[MACE-MPA-0 (machine-learned potential)] NbNi5 (F-43m): bulk modulus = 234 GPa
[rVV10] Ge2Bi2S5 (P-3m1): bulk modulus = 44 GPa
[rVV10] BiInS₂ (Cm): bulk modulus = 35 GPa
[rVV10] PtSe₄Te (C2/m): bulk modulus = 42 GPa
[PET-OMat-S (machine-learned potential)] ordered Zr₀.₅Ti₀.₅Sb (P2₁): bulk modulus = 103 GPa
[GGA-PBEsol] Au₃RbSe₂ (P3̄m1): bulk modulus = 16 GPa
[GGA-PBEsol] LaAg4Al2 (I4/mmm): bulk modulus = 98 GPa
[GGA-PBEsol] Au₃Rh₂Y₃ (P6̄2m): bulk modulus = 116 GPa
[SevenNet-l3i5 (machine-learned potential)] PdSc₃Sn₂ (P4/mmm): bulk modulus = 74 GPa
[r²SCAN] CaMgC3 (Pmn21): bulk modulus = 76 GPa
[PBEsol+D3] BrH₃Se (R3m) (remark: doubtful: it relaxed to a cell whose proportions differ from the given one's by over 8%): bulk modulus = 24 GPa
[GGA-PBEsol] ordered Hg₀.₅Zn₀.₅Te (I4̄2d): bulk modulus = 46 GPa
[GGA-PBEsol] In₃Ti (I4/mmm): bulk modulus = 84 GPa
[GGA-PBEsol] Cu₂NiZn₃ (P4/mmm): bulk modulus = 146 GPa
[r²SCAN] AuNiPdTa (F222): bulk modulus = 224 GPa
[r²SCAN] ordered MnAl₀.₂₅Ga₀.₇₅Ge (I4mm) (remark: doubtful: the result may have an error that comes from the set-up or the analysis): bulk modulus = 48 GPa
[GGA-PBEsol] AsCaNNi (P4/nmm): bulk modulus = 112 GPa
[PET-OMat-S (machine-learned potential)] ordered YP₀.₈Sb₀.₂ (R3̄m): bulk modulus = 77 GPa
[PET-OMAD-S (machine-learned potential)] CaLaPd4Ga2 (P-6m2): bulk modulus = 74 GPa
[DFT-LDA] Fe₂Pd₅Pt (I4/mmm): bulk modulus = 231 GPa
[GGA-PBEsol] ordered Hf₀.₂₅Ti₀.₇₅MoN (I4mm): bulk modulus = 267 GPa
[MACE-MPA-0+D3(BJ) (machine-learned potential)] ZrSnS4 (P21/m): bulk modulus = 45 GPa
[PET-OMat-S (machine-learned potential)] N₂TaY (R3̄m): bulk modulus = 228 GPa
[PET-OMAD-S (machine-learned potential)] Pd₂PtSc₃Sn₃ (P6̄): bulk modulus = 115 GPa